| Compound | Space group | Functional | Result |
|---|---|---|---|
| Sc3Au | Immm | r²SCAN | CIELAB lightness L* 76; a* -3; CIELAB b* 7; CIELAB chroma C* 7 |
| Np2H2TeS | P-3m1 | r²SCAN | average partial charge on neptunium by Bader partitioning 1.75 e; average partial charge on hydrogen by Bader partitioning -0.60 e; average partial charge on tellurium by Bader partitioning -1.03 e; average partial charge on sulfur by Bader partitioning -1.28 e |
| Al2S3 | C2/m | r²SCAN | average QTAIM atomic volume of Al 4.7 Å³; average QTAIM atomic volume of S 26.9 Å³ |
| NaPbSI | R3m | r2SCAN+rVV10 | me* 0.48 m_e |
| CsCuMgS2 | Cmme | r2SCAN+rVV10 | hole mass along the a-axis 0.65 m_e; c-axis hole effective mass 2.1 m_e; hole effective mass along b 47 m_e |
| FrRa2Ni2F9 | R3m | r2SCAN+U | valence band effective density of states Nv at room temperature 3.7e+20 cm^-3; energy offset ΔE to the next same-spin valence band 0.00 eV; energy distance to the opposite-spin VBM 0.18 eV |
| GdBe3As3 | R-3 | r²SCAN | net magnetization 0.00 μ_B/atom |
| Sr2BiOsO6 | C2/m | HSE06 | calculated band gap 2.01 eV |
| Pd2As2O7 | C2/m | HSE06 | calculated band gap 2.64 eV |
| Rb3Tl3CaCl8 | R-3m | r2SCAN+rVV10 | me* 0.74 m_e |
| V5WMo6 | Immm | r²SCAN | spectral extent of optical hyperbolicity 0.00 eV; mean imaginary part of the interband dielectric function from 800 to 2500 nm 35 |
| C14H9ClF2O2S | P-1 | r2SCAN + spin-orbit coupling | valence-band spin-splitting energy 0.00 meV; spin-splitting coefficient αVB 0.00 eV Å; spin-splitting energy ΔE (CB) 0.00 meV; conduction band spin splitting parameter αc 0.00 eV Å |
| Y5MgIn6 | Immm | r²SCAN | intensity reflection coefficient at 450 nm 57 %; intensity reflection coefficient at 550 nm 56 %; intensity reflection coefficient at 633 nm 53 %; intensity reflection coefficient at 650 nm 53 % |
| Cr3Pt12In | P4/mmm | r²SCAN | partial DOS of Cr 3d states at EF per eV and Cr atom 1.48; partial DOS of Pt 5d states at EF per eV and Pt atom 1.00; partial DOS of In 5s states at EF per eV and In atom 0.048; partial DOS of In 5p states at EF per eV and In atom 0.11 |
| MgHg2Se3 | Imm2 | r2SCAN+rVV10 | hole mass along the a-axis 0.29 m_e; c-axis hole effective mass 0.93 m_e; hole effective mass along b 2.3 m_e |
| AcPtH2 | R-3m | r²SCAN | average QTAIM atomic volume of Ac 25.0 Å³; average QTAIM atomic volume of Pt 31.0 Å³; average QTAIM atomic volume of H 6.5 Å³ |
| Th2NiB10 | Pbam | r²SCAN | bulk modulus B 214 GPa |
| K4GeSiSe6 | P1 | r2SCAN+rVV10 | per-atom electron population of the occupied Se(4p) states 4.8; occupied Se 4p band centre relative to the VBM -1.49 eV |
| Nb2CuIn | P4/mmm | r²SCAN | partial DOS of Nb 4d states at EF per eV and Nb atom 1.16; partial DOS of Cu 3d states at EF per eV and Cu atom 0.22; partial DOS of In 5s states at EF per eV and In atom 0.011; partial DOS of In 5p states at EF per eV and In atom 0.25 |
| La2AuGe2 | C2/m | r²SCAN | average volume per atom 25.3 Å³/atom |
| Y3Pt2CuIn3 | P-62m | r²SCAN | partial DOS of Y 4d states at EF per eV and Y atom 0.81; partial DOS of Pt 5d states at EF per eV and Pt atom 0.18; partial DOS of Cu 3d states at EF per eV and Cu atom 0.063; partial DOS of In 5s states at EF per eV and In atom 0.031; partial DOS of In 5p states at EF per eV and In atom 0.52 |
| Cs2UBr6 | Fm-3m | r2SCAN+U | net magnetization 0.22 μ_B/atom |
| Li4NiPd3O8 | C2/m | r2SCAN+U | me* 0.64 m_e |
| YbReN3 | C2/c | r²SCAN | per-atom electron population of the occupied N(2p) states 4.0; occupied N 2p band centre relative to the VBM -4.57 eV |